* diamond cubic Si in Fd-3m, Mg on Si's site, charge -1, spin 1/2, about C3v symmetry, nucleus: Si with 3 Si at 2.32 to 2.34 Å and 1 Mg at 2.51 Å, 4.17 Å from the atom with the most spin, mean of 3 alike: hybrid DFT (HSE06) Voronoi spin population of the atom 0.030 electrons, integrated s spin density inside the atomic PAW sphere 0.001 electrons, integrated p spin density inside the atomic PAW sphere 0.012 electrons, N_d↑ − N_d↓ in the atom's PAW sphere 0.001 electrons